[WC] Ta4Mo3WN4 (I4mm): calculated electronic band gap = 0.00 eV
[PBEsol] InNiBi (F-43m), (110) surface, 11.2 Å film: calculated electronic band gap = 0.00 eV
[HSE06] Pt2AgB(11-20) surface (R3m), film thickness 7.6 Å: calculated electronic band gap = 0.00 eV
[LDA] RbNaTlBi, (11-20) film, about 11 Å thick (on the ordered crystal's own axes), with In for the outermost Na: calculated electronic band gap = 0.32 eV
[PBEsol] Ti5Ru3 (P4/mmm): calculated electronic band gap = 0.00 eV
[HSE06+D3] VTe2H (R3m), free-standing 2D crystal, N = 2 layers: calculated electronic band gap = 1.39 eV
[HSE06] VOCl (vanadium(III) oxide chloride) (Pmmn), free-standing 2D crystal, N = 2 layers: calculated electronic band gap = 2.43 eV [measured: bulk VOCl (Pmmn): band gap 2.0 eV (bulk)]
[HSEsol] Mg3Ag3Zn2(010) surface (Immm), film thickness 11.2 Å: calculated electronic band gap = 0.00 eV
[r2SCAN+SOC] YZr2Zn (P4mm): calculated electronic band gap = 0.00 eV
[HSE12s] Mg6Y2Zr (P6/mmm): calculated electronic band gap = 0.00 eV
[r2SCAN+SOC] Sc3Pt2In(101) surface (P4/mmm), film thickness 9.4 Å: calculated electronic band gap = 0.00 eV
[PBEsol] Cd4OSe2S (Pc): calculated electronic band gap = 0.36 eV
[vdW-DF-cx] InAuNiSn(010) surface (C2/m), film thickness 4.1 Å: calculated electronic band gap = 0.00 eV
[LDA] Pd3Zn2Al2(0001) surface (R-3m), film thickness 13.6 Å: calculated electronic band gap = 0.00 eV
[HISS] NbSiC2(100) surface (Pmn2_1), film thickness 6.3 Å: calculated electronic band gap = 0.54 eV
[HISS] Ag2AuGaF6(010) surface (C2/m), film thickness 12.8 Å: calculated electronic band gap = 3.97 eV